Simulation summary

r2SCAN+rVV10 predicts that Ru_{Mg} in tetragonal MgZnSe2 (P-4m2) (ordered alloy) (remark: the spin is unsure) has a Ru site-projected magnetic moment inside the PAW augmentation sphere, defect charge -1 of 2.28 Bohr magnetons.
HISS gives an O vacancy with added 2 F near the interface of SiO2 on Si(001) (model 3) (0.3 Å from interface 1 on the Si side) (remark: one site in one model; a metastable level in HSE06; the same calculation in HSE06 missed its lab check) a (+2/+1) charge transition level above the Si VBM of 0.32 eV.
G0W0@ωB97X-D3(BJ)//ωB97X-D3(BJ) predicts that gaseous MoCpCl(CO)3 (name: tricarbonylchloro(cyclopentadienyl)molybdenum) (remark: not checked against measurements) has an EB of occupied level 1 (numbered from the HOMO, degenerate levels grouped) of 7.9 eV, an EB of occupied level 2 (numbered from the HOMO, degenerate levels grouped) of 8.1 eV, an EB of occupied level 3 (numbered from the HOMO, degenerate levels grouped) of 9.8 eV, an EB of occupied level 4 (numbered from the HOMO, degenerate levels grouped) of 10.1 eV, an EB of occupied level 5 (numbered from the HOMO, degenerate levels grouped) of 10.5 eV and an EB of occupied level 6 (numbered from the HOMO, degenerate levels grouped) of 10.8 eV.
harmonic transition-state theory on r2SCAN+rVV10//rev-vdW-DF2 gives MoF6* → MoF5* + F* on H-precovered, Si-terminated tetragonal MoSi2(112) (7.3 H/nm²) (lateral cell area: 1.24 nm²) (remark: the same calculation in rev-vdW-DF2 missed its lab check on clean surfaces' barriers; the surface itself rearranges; the layer rearranges into a higher form than its reference, and a lower one may exist; any barrier to entering the layer is left out; the saddle is mainly another motion than the bond's breaking; may be too fast, as any rise to the separated fragments isn't counted) a log₁₀ of the reaction probability per gas-surface collision at 300 °C, without blocking by the layer of 0.0.